Task: estimate the MS-PBEl result for Rh₈CuNi (P4/mmm).
Answer: reflectance at 589 nm 79.57 %, refractive index at 589 nm 2.186, k (589 nm) 5.713, refractive index at 193 nm 0.803 and k (193 nm) 2.030

Q: What does DFT-r2SCAN give for YCoIn₅ (P4/mmm) (under uniaxial strain of +2.4% in the [001] direction, other dimensions fixed)?
A: The reflectance at 589 nm is 65.83 %, the refractive index at 589 nm is 3.804, the k (589 nm) is 4.631, the refractive index at 193 nm is 0.790 and the k (193 nm) is 2.252.

Task: estimate the DFT-PBEsol result for AuAgPd₆In₄ (P3m1) (remark: doubtful: two programs disagree under PBEsol).
Answer: reflectance at 589 nm 59.83 %, refractive index at 589 nm 1.699 and refractive index at 193 nm 1.511

Q: What does DFT-PBEsol give for Y₄LuP₅ (I4/m) (ε_biax = +1% in the (001) plane)?
A: The reflectance at 589 nm is 37.73 %, the refractive index at 589 nm is 3.150, the k (589 nm) is 1.736, the refractive index at 193 nm is 1.809 and the k (193 nm) is 2.271.

Q: What does DFT-r2SCAN give for rock-salt indium monotelluride (-2% [110] uniaxial strain)?
A: The reflectance at 589 nm is 43.38 %, the refractive index at 589 nm is 4.308, the k (589 nm) is 1.503, the refractive index at 193 nm is 1.250 and the k (193 nm) is 1.469.

Task: estimate the DFT-r2SCAN result for In4NP3 (Pmm2).
Answer: reflectance at 589 nm 29.49 %, refractive index at 589 nm 3.284, k (589 nm) 0.525, refractive index at 193 nm 1.741 and k (193 nm) 2.356

Q: What does DFT-PBEsol give for TiAl₂ (Cmmm) (applied [001]–[010] shear of +4.5%)?
A: The reflectance at 589 nm is 55.94 %, the refractive index at 589 nm is 3.110, the k (589 nm) is 3.368, the refractive index at 193 nm is 1.184 and the k (193 nm) is 3.137.

Task: estimate the r2SCAN+rVV10 result for α-TiPt.
Answer: reflectance at 589 nm 48.41 %, refractive index at 589 nm 3.188, k (589 nm) 2.679, refractive index at 193 nm 1.569 and k (193 nm) 2.330

Q: What does DFT-r2SCAN give for NbAg3 (P4/nmm) (-1.5% uniaxial strain along [001])?
A: The reflectance at 589 nm is 67.39 %, the refractive index at 589 nm is 2.102, the k (589 nm) is 4.019, the refractive index at 193 nm is 1.040 and the k (193 nm) is 1.788.

Q: What does DFT-PBEsol give for silver indium telluride (P2₁)?
A: The reflectance at 589 nm is 34.04 %, the refractive index at 589 nm is 3.253, the k (589 nm) is 1.280, the refractive index at 193 nm is 1.249 and the k (193 nm) is 1.978.
As measured, AgInTe2 (chalcopyrite, I-42d) has a refractive index of 3.4.

Q: What does DFT-PBEsol give for BaCrV₂O₈ (P-3m1) (at the lattice parameters of BaMoV₂O₈)?
A: The reflectance at 589 nm is 16.53 %, the refractive index at 589 nm is 2.344, the k (589 nm) is 0.225, the refractive index at 193 nm is 1.892 and the k (193 nm) is 0.919.

Q: What does DFT-PBEsol give for In₃GaAs₃Sb (P4/mmm)?
A: The reflectance at 589 nm is 71.89 %, the refractive index at 589 nm is 3.743, the k (589 nm) is 5.547, the refractive index at 193 nm is 0.872 and the k (193 nm) is 2.214.

Q: What does DFT-PBEsol give for Ru3Co2Al5 (R-3m)?
A: The reflectance at 589 nm is 48.55 %, the refractive index at 589 nm is 2.879, the k (589 nm) is 2.709, the refractive index at 193 nm is 2.411 and the k (193 nm) is 1.828.

Q: What does DFT-r2SCAN give for NbRh (P2/m)?
A: The reflectance at 589 nm is 60.93 %, the refractive index at 589 nm is 3.284, the k (589 nm) is 3.907, the refractive index at 193 nm is 1.091 and the k (193 nm) is 2.866.

Q: What does DFT-r2SCAN give for CrRh₂Pb (I4/mmm)?
A: The reflectance at 589 nm is 62.78 %, the refractive index at 589 nm is 3.842, the k (589 nm) is 4.224, the refractive index at 193 nm is 1.536 and the k (193 nm) is 1.943.

Task: estimate the DFT-r2SCAN result for antiperovskite Sc3InN (Pm-3m) (+0.5% uniaxial strain along [001]).
Answer: reflectance at 589 nm 44.97 %, refractive index at 589 nm 3.376, k (589 nm) 2.321, refractive index at 193 nm 1.162 and k (193 nm) 2.067